Task: estimate the PBEsol result for monoclinic Ta<sub>2</sub>TiN<sub>3</sub> (#8).
Answer: volume 10 Å3/atom

Task: estimate the HSE06 result for tetragonal IrIn<sub>6</sub> (#123) (remark: without LO-TO splitting).
Answer: maximum zone-center phonon frequency (no LO-TO splitting) 158 cm^-1

Task: estimate the r²SCAN result for MgNi2Sb (Fm-3m).
Answer: formation energy from the elements -0.2 eV atom⁻¹

Task: estimate the SevenNet-0 (machine-learned potential) result for monoclinic Cu<sub>2</sub>ZnGeTe<sub>3</sub>S (#8).
Answer: volume 26 Å3/atom

Task: estimate the HISS result for BaCaSe2 (P63/mmc) (on the lattice of BaCaS2).
Answer: calculated minimum direct band gap 3.573 eV

Task: estimate the LDA result for orthorhombic TaRu<sub>2</sub> (#65).
Answer: volume 14 Å3/atom

Q: What does GAM give for Al4N3P (Cm) (remark: without LO-TO splitting)?
A: The maximum zone-center phonon frequency (no LO-TO splitting) is 633 cm^-1.

Q: What does QSGW give for trigonal CdAs<sub>2</sub>O<sub>6</sub> (#162)?
A: The calculated minimum direct band gap is 6.137 eV.

Q: What does r2SCAN+rVV10 give for trigonal Ba<sub>3</sub>SrTa<sub>2</sub>O<sub>9</sub> (#164) (remark: doubtful: it includes the strain energy of another functional's geometry)?
A: The formation energy from the elements is -3.4 eV atom⁻¹.

Q: What does HSE06 give for MgZn3Se3Te (P3m1) (-1% biaxial strain in the (11-20) plane) (remark: without LO-TO splitting)?
A: The maximum zone-center phonon frequency (no LO-TO splitting) is 308 cm^-1.

Q: What does SevenNet-l3i5+D3(BJ) (machine-learned potential) give for TaNb2Sb3 (Imm2)?
A: The B<sub>0</sub> is 126 GPa.

Task: estimate the HSE06 result for orthorhombic Ta<sub>5</sub>Bi (#65).
Answer: volume 19 Å3/atom

Q: What does HSE06 give for Cu2CdGeSe3Te (Cm) (-0.5% uniaxial strain along [010])?
A: The calculated minimum direct band gap is 0.811 eV, the strain energy is 0.135 meV per atom and the uniaxial normal stress (compression negative) is -0.345 GPa.

Q: What does r²SCAN give for tetragonal MgGa<sub>2</sub>GeN<sub>4</sub> (#121) (under uniaxial strain of -0.5% in the [001] direction)?
A: The strain energy is 0.119 meV per atom and the uniaxial normal stress (compression negative) is -0.656 GPa.

Task: estimate the r2SCAN+D3(BJ) result for rhombohedral BaPbI (#166) (under uniaxial strain of +3% in the [11-20] direction).
Answer: length of lattice vector c 36.60 Å, ρ 5.919 g/cm^3, average nearest-neighbor distance ⟨d<sub>NN</sub>⟩ 3.312 Å, minimum first-shell distance around Ba 3.419 Å, distance from Ba to its farthest first-shell neighbor 3.552 Å and average Poisson strain -1.182 %

Q: What does r²SCAN give for rhombohedral CrMoSi<sub>3</sub>C<sub>5</sub> (#160)?
A: The volume is 11 Å3/atom.